Simulation summary

r²SCAN-D4/SMD//B3LYP-D4 gives the rupture of the Si–N linkage of Si(NH$_2$)(OH)$_2$-NH$_2$, a molecular model of silicon nitride, by HF together with HCl in aqueous medium (associative mechanism, 3 additional explicit waters, preformed etchant complex at 1 mol/L) (remark: this method missed its lab check; ωB97M-V's Si-N barriers are far below those from measured etch rates) a maximum Gibbs energy rise from the reactants or any minimum to a later transition state at 25 °C of 39.8 kJ mol⁻¹ and a log₁₀(k$_{TST}$/s⁻¹) per bond (25 °C, [preassociated etchant] = 1 M) of 5.8.